Computed values

According to HSE06, the (112̄0) surface of ordered Sc₀.₅Al₀.₅N (P3m1, No. 156) (10.0 Å thick) has a computed direct gap Eg,dir of 3.266 eV.